DFT results

EAM (force field) run on Ni4CuAuAl10 [C2] finished: compression modulus = 98 GPa
PET-OMAD-S (machine-learned potential) run on I6NbRb [R-3, rhombohedral] finished: compression modulus = 10 GPa